| Formula | Symmetry | Functional | Result |
|---|---|---|---|
| Ni₂Sr₃O₅ | Immm | r2SCAN+U | mean vibrational wavenumber of the Sr sublattice 156 1/cm; mean vibrational wavenumber of the Ni sublattice 253 1/cm; mean vibrational wavenumber of the O sublattice 377 1/cm |
| BaSn3S6 | P21/m | r2SCAN+rVV10 | mean vibrational wavenumber of the Ba sublattice 92 1/cm; mean vibrational wavenumber of the Sn sublattice 115 1/cm; mean vibrational wavenumber of the S sublattice 218 1/cm |